Simulation summary

- amorphous InGaZnO4 with a low mass density of 4.75 g cm⁻³, In atom (bonded to 5 O at 2.10 to 2.52 Å), pristine, quenched model 1: r2SCAN with semicore states (remark: such values missed their lab check, which had only other elements; a learned potential made the glass; the sign means little, as η is near 1) quadrupole coupling C_Q of ¹¹⁵In -145 MHz